When Sc2PdCuIn4 (Amm2) is calculated with DFT-r2SCAN, the formation enthalpy is -0.49 eV/atom.

We ran r²SCAN+U on LiFeP2O7 (lithium iron(III) diphosphate) (C2) and found that its formation enthalpy is -2.38 eV/atom.

When Ca5Ga2As (I4/mcm) is calculated with DFT-r2SCAN, the formation enthalpy is -0.67 eV/atom.

When AsN4S4F5 (P21/m) is calculated with r²SCAN+rVV10, the formation enthalpy is -0.73 eV/atom.

We ran DFT-r2SCAN on Pt11In5 (P2/m) and found that its formation enthalpy is -0.48 eV/atom.

We ran r²SCAN+U on K2CoWO2(PO4)2 (P41212) and found that its formation enthalpy is -2.36 eV/atom.

When YTiRu2 (P4/mmm) is calculated with DFT-r2SCAN, the formation enthalpy is -0.51 eV/atom.

We ran r²SCAN+rVV10 on C2H6N4S (P-1) and found that its formation enthalpy is -0.22 eV/atom.

We ran r²SCAN+rVV10 on Rb2EuBr4 (Pbam) and found that its formation enthalpy is -2.13 eV/atom.

When CaLa2ZrO6 (R-3) is calculated with DFT-r2SCAN, the formation enthalpy is -3.62 eV/atom.

When MgBe13 (Fm-3c) is calculated with DFT-r2SCAN, the formation enthalpy is 0.00 eV/atom.

When Ba5Bi2 (C2/c) is calculated with r²SCAN+rVV10, the formation enthalpy is -0.85 eV/atom.

When YScMg (I4mm) is calculated with DFT-r2SCAN, the formation enthalpy is -0.03 eV/atom.

We ran DFT-r2SCAN on Ta2Cr (I4/mmm) and found that its formation enthalpy is 0.06 eV/atom.

We ran DFT-r2SCAN on CoNi4Ir2 (C2/m) and found that its formation enthalpy is 0.01 eV/atom.

We ran r²SCAN+rVV10 on KLiMg2Br6 (C2/c) and found that its formation enthalpy is -1.69 eV/atom.